With r2SCAN+rVV10, we obtain for the reaction WCl4* → WCl3* + Cl* (further dissociation; following WCl5 → WCl4* + Cl*; the grafted W is bonded to four Ta of the surface) on bare Ta(110) (1.23 nm² cell) (remark: the starting surface has a lower form) a W-Cl distance at the transition state (a bond that the reaction breaks) of 2.56 Å and a lower bound on the transition state's imaginary frequency of 30 cm-1.

Calculations on the reaction WCl4* → WCl3* + Cl* (further dissociation; following WCl5 → WCl4* + Cl*; the grafted W is bonded to seven Cu of the surface) on clean Cu(111) (slab model with a 0.88 nm² lateral cell) with r2SCAN+rVV10 yield a W-Cl distance at the transition state (a bond that the reaction breaks) of 3.50 Å and a lower bound on the transition state's imaginary frequency of 23 cm-1.